r2SCAN predicts that In2SnO5 (indium tin oxide) in Cmcm, no. 63 has a bulk over shear modulus of 2.95, a longitudinal sound speed of 6.09 km/s, a transverse sound speed of 2.94 km/s, a mean sound speed of 3.31 km/s, a Debye temperature of 407 K and a minimum lattice thermal conductivity of 1.1 W/(m K).
r2SCAN gives La2Pd3Si2 (lanthanum palladium silicide) in C2/m, no. 12 (remark: metallic, and in good metals electrons carry most of the heat) a bulk over shear modulus of 2.73, a longitudinal sound speed of 4.32 km/s, a transverse sound speed of 2.14 km/s, a mean sound speed of 2.41 km/s, a Debye temperature of 263 K and a minimum lattice thermal conductivity of 0.65 W/(m K).
r2SCAN predicts that Ti2NiRu intermetallic in P4/mmm, no. 123 (remark: metallic, and in good metals electrons carry most of the heat) has a bulk over shear modulus of 2.52, a longitudinal sound speed of 6.24 km/s, a transverse sound speed of 3.18 km/s, a mean sound speed of 3.56 km/s, a Debye temperature of 440 K and a minimum lattice thermal conductivity of 1.2 W/(m K).
r2SCAN gives TiRhPtCu intermetallic in Pmmm, no. 47 (remark: metallic, and in good metals electrons carry most of the heat) a bulk over shear modulus of 2.20, a longitudinal sound speed of 5.42 km/s, a transverse sound speed of 2.88 km/s, a mean sound speed of 3.22 km/s, a Debye temperature of 400 K and a minimum lattice thermal conductivity of 1.1 W/(m K).
r2SCAN+U gives LiNiAsO4 in Pnma, no. 62 a bulk over shear modulus of 1.67, a longitudinal sound speed of 6.29 km/s, a transverse sound speed of 3.63 km/s, a mean sound speed of 4.03 km/s, a Debye temperature of 547 K and a minimum lattice thermal conductivity of 1.6 W/(m K).
r2SCAN predicts that Ca2Pt3AgGa4 intermetallic in P-4m2, no. 115 (remark: metallic, and in good metals electrons carry most of the heat) has a bulk over shear modulus of 5.52, a longitudinal sound speed of 3.72 km/s, a transverse sound speed of 1.42 km/s, a mean sound speed of 1.61 km/s, a Debye temperature of 179 K and a minimum lattice thermal conductivity of 0.51 W/(m K).
r2SCAN gives SrMnCuGe2 (strontium manganese copper germanide) in I-4m2, no. 119 (remark: metallic, and in good metals electrons carry most of the heat) a bulk over shear modulus of 1.45, a longitudinal sound speed of 4.81 km/s, a transverse sound speed of 2.88 km/s, a mean sound speed of 3.19 km/s, a Debye temperature of 353 K and a minimum lattice thermal conductivity of 0.81 W/(m K).
r2SCAN gives ScPd6In5 intermetallic in Cmmm, no. 65 (remark: metallic, and in good metals electrons carry most of the heat) a bulk over shear modulus of 3.55, a longitudinal sound speed of 4.28 km/s, a transverse sound speed of 1.94 km/s, a mean sound speed of 2.18 km/s, a Debye temperature of 251 K and a minimum lattice thermal conductivity of 0.67 W/(m K).
r2SCAN+rVV10 gives Sb in Pm-3m (remark: metallic, and in good metals electrons carry most of the heat) a bulk over shear modulus of 2.09, a longitudinal sound speed of 3.86 km/s, a transverse sound speed of 2.09 km/s, a mean sound speed of 2.33 km/s, a Debye temperature of 225 K and a minimum lattice thermal conductivity of 0.47 W/(m K). Measurements on Sb (R-3m) find a transverse speed of sound of 1800 m/s (295 K). Measurements on Sb (rhombohedral, R-3m) find a Debye temperature of 211 K. Measurements on Sb (α-As type, R-3m) find a longitudinal speed of sound of 3140 m/s.
r2SCAN gives BaSr2In3 in P4/mmm (remark: metallic, and in good metals electrons carry most of the heat) a bulk over shear modulus of 1.63, a longitudinal sound speed of 3.19 km/s, a transverse sound speed of 1.85 km/s, a mean sound speed of 2.05 km/s, a Debye temperature of 187 K and a minimum lattice thermal conductivity of 0.36 W/(m K).
r2SCAN gives MnAs4 (manganese arsenide) in C2/m, no. 12 (remark: metallic, and in good metals electrons carry most of the heat) a bulk over shear modulus of 1.42, a longitudinal sound speed of 3.67 km/s, a transverse sound speed of 2.21 km/s, a mean sound speed of 2.44 km/s, a Debye temperature of 261 K and a minimum lattice thermal conductivity of 0.58 W/(m K).
r2SCAN+rVV10 predicts that Ba4SbPO in I4mm has a bulk over shear modulus of 2.02, a longitudinal sound speed of 3.63 km/s, a transverse sound speed of 1.99 km/s, a mean sound speed of 2.21 km/s, a Debye temperature of 204 K and a minimum lattice thermal conductivity of 0.40 W/(m K).
r2SCAN gives Nd3Tl5 intermetallic in Cmcm, no. 63 (remark: metallic, and in good metals electrons carry most of the heat) a bulk over shear modulus of 2.35, a longitudinal sound speed of 2.92 km/s, a transverse sound speed of 1.52 km/s, a mean sound speed of 1.70 km/s, a Debye temperature of 166 K and a minimum lattice thermal conductivity of 0.36 W/(m K).
r2SCAN gives CuAl4 intermetallic in I4/m, no. 87 (remark: metallic, and in good metals electrons carry most of the heat) a bulk over shear modulus of 2.24, a longitudinal sound speed of 6.58 km/s, a transverse sound speed of 3.48 km/s, a mean sound speed of 3.89 km/s, a Debye temperature of 470 K and a minimum lattice thermal conductivity of 1.2 W/(m K).
r2SCAN gives CaPdGa2Si (calcium palladium gallium silicide) in Cmcm, no. 63 (remark: metallic, and in good metals electrons carry most of the heat) a bulk over shear modulus of 2.48, a longitudinal sound speed of 4.86 km/s, a transverse sound speed of 2.49 km/s, a mean sound speed of 2.79 km/s, a Debye temperature of 314 K and a minimum lattice thermal conductivity of 0.78 W/(m K).
r2SCAN+U gives CaZnMn3Si5O15 in P-1, no. 2 a bulk over shear modulus of 2.07, a longitudinal sound speed of 6.99 km/s, a transverse sound speed of 3.79 km/s, a mean sound speed of 4.23 km/s, a Debye temperature of 555 K and a minimum lattice thermal conductivity of 1.6 W/(m K).
r2SCAN gives Ag2Zr(PO4)2 in P-3 a bulk over shear modulus of 4.08, a longitudinal sound speed of 4.64 km/s, a transverse sound speed of 1.99 km/s, a mean sound speed of 2.25 km/s, a Debye temperature of 276 K and a minimum lattice thermal conductivity of 0.82 W/(m K).
r2SCAN gives Li2S2O7 in Pnma, no. 62 a bulk over shear modulus of 1.79, a longitudinal sound speed of 5.33 km/s, a transverse sound speed of 3.02 km/s, a mean sound speed of 3.36 km/s, a Debye temperature of 437 K and a minimum lattice thermal conductivity of 1.2 W/(m K).
r2SCAN gives LiBeP (lithium beryllium phosphide) in P4/nmm, no. 129 a bulk over shear modulus of 1.40, a longitudinal sound speed of 7.95 km/s, a transverse sound speed of 4.81 km/s, a mean sound speed of 5.32 km/s, a Debye temperature of 673 K and a minimum lattice thermal conductivity of 1.8 W/(m K).
r2SCAN gives Sc3Ni4B4C3 in I4/mmm, no. 139 (remark: metallic, and in good metals electrons carry most of the heat) a bulk over shear modulus of 1.94, a longitudinal sound speed of 8.02 km/s, a transverse sound speed of 4.43 km/s, a mean sound speed of 4.94 km/s, a Debye temperature of 675 K and a minimum lattice thermal conductivity of 2.0 W/(m K).
r2SCAN predicts that La2Rh4GaSb3 (lanthanum rhodium gallium antimonide) in P-4m2, no. 115 (remark: metallic, and in good metals electrons carry most of the heat) has a bulk over shear modulus of 3.41, a longitudinal sound speed of 4.42 km/s, a transverse sound speed of 2.03 km/s, a mean sound speed of 2.29 km/s, a Debye temperature of 247 K and a minimum lattice thermal conductivity of 0.62 W/(m K).
r2SCAN predicts that Au2AsP2 in C2/m has a bulk over shear modulus of 2.63, a longitudinal sound speed of 3.91 km/s, a transverse sound speed of 1.96 km/s, a mean sound speed of 2.20 km/s, a Debye temperature of 241 K and a minimum lattice thermal conductivity of 0.59 W/(m K).
r2SCAN gives Y2VO4(PO4) in I-4m2, no. 119 a bulk over shear modulus of 2.51, a longitudinal sound speed of 7.17 km/s, a transverse sound speed of 3.66 km/s, a mean sound speed of 4.10 km/s, a Debye temperature of 523 K and a minimum lattice thermal conductivity of 1.5 W/(m K).
r2SCAN gives ErIrGa intermetallic in Pnma, no. 62 (remark: metallic, and in good metals electrons carry most of the heat) a bulk over shear modulus of 3.71, a longitudinal sound speed of 3.84 km/s, a transverse sound speed of 1.71 km/s, a mean sound speed of 1.93 km/s, a Debye temperature of 217 K and a minimum lattice thermal conductivity of 0.58 W/(m K).